At the r2SCAN+rVV10 level, Nd2(C3H2O6)3·6H2O (space group No. 155) (remark: 4f levels left out) shows an exfoliation energy of 43.3 meV/Å², an exfoliation energy of 66 meV/atom, an exfoliation energy without relaxing the layer of 84.3 meV/Å² and a layer ionisation energy of 6.47 eV.
At the r2SCAN with HSE06 band edges level, an Ag monovacancy in Ag2InAlO4 (space group No. 164) (remark: further charges may be stable) shows an emission width at 300 K (electron capture at charge 0) of 0.55 eV.
At the DFT (r2SCAN) level, the (110) surface of Ti3WIr2 (space group Cmmm) (ending in half a plane of Ir over Ti and W) shows a work function of 4.28 eV.
At the r2SCAN+rVV10 with HSE06 band edges level, a F-on-Se substitution in Cu2CdGeTe2Se2 (space group No. 5) shows a transition level above valence band (+1/-1) of 0.37 eV and a transition level below conduction band (+1/-1) of 0.41 eV.
According to r2SCAN with HSE06 band edges, an interstitial H atom in TmAcWO6 (space group No. 149) has a zero phonon line (hole capture at charge 0) of 3.58 eV, a relaxation energy (hole capture at charge 0) of 1.05 eV, a mean phonon energy (hole capture at charge 0) of 75 meV, a lower bound on the Huang Rhys factor (hole capture at charge 0) of 14.0, a classical barrier to nonradiative capture (hole capture at charge 0) of 1.53 eV and an emission peak if radiative (hole capture at charge 0) of 2.53 eV.
At the DFT (r2SCAN) level, a substitutionally disordered alloy of MgTa0.5Bi1.5O6 (space group No. 136) shows a mean nearest neighbour distances (Ta–O) of 2.00 Å and a mean nearest neighbour distances (Bi–O) of 2.10 Å.
According to DFT (r2SCAN), a Zr-on-Hf substitution complexed with a S-on-O substitution in m-hafnium oxide has a metastable transition level above valence band (+5/+4) of -0.25 eV, a metastable transition level above valence band (+4/+3) of 1.03 eV, a metastable transition level above valence band (+3/+2) of 0.25 eV, a metastable transition level above valence band (+2/+1) of 1.58 eV and a metastable transition level above valence band (+1/0) of 0.87 eV.
At the DFT (r2SCAN) level, an interstitial F atom complexed with an Y-on-Zr substitution in monoclinic zirconia (remark: Y_Zr–F_i(0) can rearrange into a lower defect; the host may rearrange around Y_Zr–F_i(0); Y_Zr–F_i can rearrange into a lower defect) shows a transition level above valence band (0/-2) of 1.02 eV.
At the r2SCAN with HSE06 band edges level, an interstitial H atom in lithium hexathiohypodiphosphate (Li4P2S6) (space group No. 164) (remark: further charges may be stable) shows a zero phonon line (hole capture at charge 0) of 1.93 eV and a relaxation energy (hole capture at charge 0) of 1.42 eV.
At the DFT (r2SCAN) level, a neutral Pd monovacancy in BaPdGe3 (space group No. 107) (palladium-rich environment) shows a formation energy of 2.18 eV.
According to DFT (r2SCAN), the (001) surface of Ca2(O2)F2 (space group C2/m) (ending in F over Ca) has a surface energy of 0.45 J/m2.
At the r2SCAN with HSE06 band edges level, an O-on-N substitution in YWN3 (space group No. 15) (at (0.13, 0.24, 0.15), Wyckoff 8f) (remark: further charges may be stable) shows a transition level above valence band (+1/0) of 2.75 eV and a transition level below conduction band (+1/0) of 0.63 eV.